{"compound": "Ti₄TaGe₃", "space_group": "I4/mcm", "method": "r2SCAN+SOC", "DOS within ~0.4 eV of EF [states/eV per atom]": 0.750}
{"compound": "SrAgCuGe₂", "space_group": "F222", "method": "GGA-PBEsol", "B0 [GPa]": 77}
{"compound": "A15 Nb₃Ir", "system": "substitutional chromium impurity at the niobium site (Cr_Nb), 1 of 24 replaced", "method": "r2SCAN meta-GGA", "DOS within ~0.4 eV of EF [states/eV per atom]": 0.689, "spin polarization near the Fermi level [%]": 3.43, "largest single-site spin moment (m_max) [μ_B]": 2.424}
{"compound": "Ti₂VAu", "space_group": "P4/mmm", "method": "GGA-PBEsol", "DOS within ~0.4 eV of EF [states/eV per atom]": 1.149}
{"compound": "Sc₆In₂O", "space_group": "Fm-3m", "system": "(1 1 1) slab, thickness t = 15.4 Å", "method": "r2SCAN meta-GGA", "DOS within ~0.2 eV of EF [states/eV per atom]": 1.208}
{"compound": "Cr2Pd6Ni", "space_group": "Fmmm", "method": "HSE06 hybrid DFT", "remark": "not the ground state; doubtful: it includes the strain energy of another functional's geometry", "E_f [eV per atom]": -0.18}
{"compound": "Nb5Pd2", "space_group": "I4/mmm", "method": "PET-OMat-S (machine-learned potential)", "frequency of the lowest Γ-point optical mode (negative values denote imaginary frequencies) [cm^-1]": 60.17}
{"compound": "PdFeOTe", "space_group": "P4/nmm", "system": "(1 0 1) slab, thickness t = 7.0 Å", "method": "HSE06 hybrid DFT", "remark": "doubtful", "work function φ [eV]": 4.76}